Simulation summary

1. wurtzite CdSe (space group P63mc), interstitial C: r²SCAN+rVV10 with HSE06 band edges (remark: a lower state may be missing) minimum stable charge state 0.00 e
2. rutile stannic oxide, Er incorporated on the Sn sublattice: DFT-HSE06 (remark: a lower state may be missing; a further charge may be stable; not checked against measurements) minimum stable charge state -1 e
3. alpha-Sb$_{2}$Te$_{3}$, B interstitial defect ($\mathrm{B_{i}}$): DD-RSH-CAM (remark: a lower state may be missing; a further charge may be stable; this method missed its lab check) minimum stable charge state 0.00 e
4. Al$_{3}$YN$_{4}$ (space group Cm, No. 8), Cr on the Y site ($\mathrm{Cr_{Y}}$), chemically ordered alloy: DD-RSH-CAM (remark: this method missed its lab check) minimum stable charge state -1 e
5. ordered Hf$_{0.5}$Zr$_{0.5}$O$_{2}$ (space group Cmmm, No. 65), H interstitial defect ($\mathrm{H_{i}}$): DFT-HSE06 (remark: a lower state may be missing; the carriers may be the host's own; a charge may not be stable; a further charge may be stable) minimum stable charge state -1 e
6. zinc-blende AlAs (space group F$\bar{4}$3m, No. 216), Ni on the Al site ($\mathrm{Ni_{Al}}$): DFT-HSE06 (remark: a charge may not be stable; this method missed its lab check) minimum stable charge state -2 e
7. rhombohedral YOF, Cu interstitial defect ($\mathrm{Cu_{i}}$): r²SCAN with HSE06 band edges (remark: a lower state may be missing; a further charge may be stable) minimum stable charge state -1 e
8. ZrSiO4 (space group I41/amd), Ga on Zr's site: r²SCAN with HSE06 band edges (remark: a charge may not be stable; the carriers may be the host's own; this method missed its lab check) minimum stable charge state -3 e